| formula | space group | case | functional | result |
|---|---|---|---|---|
| alumotantite (AlTaO4) | - | Ag_i | the study of a defect (r²SCAN, against HSE06's band edges, with one trapped carrier's self-interaction removed) | ΔHf of the defect at EF = E_VBM + Eg/2 in its most favorable growth limit 5.51 eV; silver interstitial defect formation energy relative to the pure element, with the Fermi level at midgap 5.51 eV |
| Mg2ZnO3 | P-3m1 | Na_i | the study of a defect (r²SCAN, against HSE06's band edges, with one trapped carrier's self-interaction removed) | ΔHf of the defect at EF = E_VBM + Eg/2 in its most favorable growth limit 3.56 eV; formation energy of the interstitial with the Fermi level at midgap, referenced to the pure element 2.90 eV |
| Er2ZnS4 | Pnma | Ba_Er | the study of a defect (r²SCAN, against HSE06's band edges) | ΔHf of the defect at EF = E_VBM + Eg/2 in its most favorable growth limit 1.09 eV; mid-gap defect formation energy minimised over sites and allowed chemical potentials 1.09 eV |
| CdZnGe2P4 | I-4 | C_P | the study of a defect (r²SCAN, against HSE06's band edges) | ΔHf of the defect at EF = E_VBM + Eg/2 in its most favorable growth limit 2.11 eV; mid-gap defect formation energy minimised over sites and allowed chemical potentials 2.11 eV |
| wolframite-type ScTaO4 | P2/c | Mg_Sc | the study of a defect (r²SCAN, against HSE06's band edges, with one trapped carrier's self-interaction removed) | ΔHf of the defect at EF = E_VBM + Eg/2 in its most favorable growth limit -0.27 eV |
| In3GaP4 | P-43m | Zn_Ga | the study of a defect (r²SCAN, against HSE06's band edges) | ΔHf of the defect at EF = E_VBM + Eg/2 in its most favorable growth limit 0.06 eV |
| In6MoO12 | R-3 | F_i | the study of a defect (r²SCAN, against HSE06's band edges) | ΔHf of the defect at EF = E_VBM + Eg/2 in its most favorable growth limit 1.86 eV; formation energy of the interstitial with the Fermi level at midgap, referenced to the pure element -0.97 eV |
| Hg3CdSe4 | Pmn21 | Al_i | the study of a defect (r²SCAN, against HSE06's band edges) | ΔHf of the defect at EF = E_VBM + Eg/2 in its most favorable growth limit -0.25 eV; formation energy of the interstitial with the Fermi level at midgap, referenced to the pure element -2.11 eV |
| Cd8Te7Se | F-43m | Zn_i | the study of a defect (r²SCAN+rVV10, against HSE06's band edges) | ΔHf of the defect at EF = E_VBM + Eg/2 in its most favorable growth limit 1.10 eV; formation energy of the interstitial with the Fermi level at midgap, referenced to the pure element 0.90 eV |
| YMoN3 | C2/c | Ta_Mo | the study of a defect (r²SCAN, against HSE06's band edges) | ΔHf of the defect at EF = E_VBM + Eg/2 in its most favorable growth limit 1.27 eV; mid-gap defect formation energy minimised over sites and allowed chemical potentials 1.27 eV |
| orthorhombic Bi2Se3 | Pnma | V on Bi's site | the study of a defect (r²SCAN+rVV10, against HSE06's band edges) | ΔHf of the defect at EF = E_VBM + Eg/2 in its most favorable growth limit 1.10 eV; mid-gap defect formation energy minimised over sites and allowed chemical potentials 1.10 eV |
| wurtzite InP | P63mc | H_i | the study of a defect (r²SCAN+rVV10, against HSE06's band edges) | ΔHf of the defect at EF = E_VBM + Eg/2 in its most favorable growth limit 1.72 eV |